Simulation summary

Within RPBE, the (112) surface of UNiGa5 (space group P4/mmm) is found to have an E_ads(H) from RPBE of 0.036 eV, a RPBE adsorption energy of CO of -0.90 eV and a RPBE adsorption energy of H relative to that of CO of 0.94 eV.

Within RPBE, Ni6O7 (104) (space group No. 2) is found to have an E_ads(H) from RPBE of -0.63 eV, an E_ads(O) from RPBE of 2.76 eV and a hydrogen adsorption energy minus oxygen adsorption energy calculated with the RPBE functional of -3.39 eV.

The (30-31) surface of YNi3Sn2 (space group P6/mmm) (slab: large) was studied in RPBE, where its E_ads(H) from RPBE equals -0.59 eV, its E_ads(S) from RPBE equals -1.76 eV and its hydrogen adsorption energy minus sulfur adsorption energy calculated with the RPBE functional equals 1.17 eV.

NiAs-type palladium monotelluride (0001) (slab: large) was studied in RPBE, where its E_ads(H) from RPBE equals 0.31 eV, its E_ads(S) from RPBE equals 0.01 eV and its hydrogen adsorption energy minus sulfur adsorption energy calculated with the RPBE functional equals 0.30 eV.